Formula	System	Theory	Remark	Result
gaseous GaMe2(NEt2)	name: (diethylamido)dimethylgallium	binary-encounter-Bethe (BEB) theory on G0W0 levels//ωB97X-D3(BJ)	not checked against measurements	Maxwellian EII rate coefficient at kT_e = 2 eV 7.1e-16 m³/s; Maxwellian EII rate coefficient at kT_e = 3 eV 5.2e-15 m³/s; Maxwellian EII rate coefficient at kT_e = 5 eV 3.3e-14 m³/s; Maxwellian EII rate coefficient at kT_e = 10 eV 1.7e-13 m³/s
HCHO on the (110) surface of molybdenum precovered with 3.6 PF3 species per nm²	slab area 1.12 × 10⁻¹⁴ cm² per cell	rev-vdW-DF2	this method missed its lab check on clean surfaces	Ead (negative = bound) -2.46 eV; change in adsorbate binding energy from the clean surface (positive = weakened, negative = strengthened) -0.07 eV
amorphous multicomponent oxide with In, Ga and Zn cations in a mole ratio of 1:1:4	O atom (of those within 4 Å) whose 1s level changes most at an O vacancy (charge 0)	r²SCAN with a full core hole	such values missed their lab check; a learned potential made the glass; some sites may ionize in a larger cell; some sites include a lasting rearrangement of the glass	mean O K-edge absorption onset over 25 sites (cross-section threshold 0.25 Mb, 1 eV broadening, calibrated to the measured ZnO peak) 531.87 eV; lower end of the range of oxygen K-edge onsets across 25 sites (defined at 0.25 Mb, 1 eV spectral broadening, energy axis calibrated with the measured ZnO peak) 531.25 eV; O K-edge XANES onset energy (maximum across 25 sites, 0.25 Mb cross-section criterion, 1 eV broadening, energy scale aligned with the measured ZnO peak) 532.68 eV; 1σ(E_onset) for O K-edge absorption over 25 sites 0.38 eV; O K-edge absorption onset averaged over the 5 sites bonded to 1 Ga and 3 Zn (0.25 Mb threshold, 1 eV broadening, calibrated to the measured ZnO peak) 532.25 eV; O K-edge absorption onset averaged over the 3 sites bonded to 2 In and 2 Zn (0.25 Mb threshold, 1 eV broadening, calibrated to the measured ZnO peak) 531.58 eV
Ga-Zn-O in the amorphous phase (Ga:Zn at. ratio 1:1)	Ga atom (neighbours O at 1.81, 1.82 and 1.88 Å; H at 1.66 Å; nearest metal Zn at 2.93 Å; 1.66 Å from the defect) at an O vacancy holding two H (charge +2; as one H on metal and a hydroxyl; the missing O was bonded to 2 Ga and 1 Zn; nearest metals Zn at 1.7 Å, Ga at 1.8 Å, Ga at 3.0 Å, Ga at 3.1 Å and Ga at 3.6 Å)	LAK on r²SCAN geometries	such values missed their lab check; a learned potential made the glass; includes a lasting rearrangement of the glass	⁷¹Ga NMR quadrupolar coupling parameter C_Q -14.3 MHz; electric-field-gradient (EFG) asymmetry η 0.43